Simulation summary

Q: What does r²SCAN give for Co₂ZnGa₂ (P4/mbm)?
A: The ε2^inter(3 eV) is 12 and the ε2^inter(5 eV) is 19.

Q: What does r²SCAN give for LaZrTaIr₂ (I4̄m2)?
A: The ε2^inter(0.5 eV) is 33, the ε2^inter(0.75 eV) is 30, the ε2^inter(1 eV) is 23, the ε2^inter(1.25 eV) is 23, the ε2^inter(1.5 eV) is 21 and the ε2^inter(2 eV) is 21.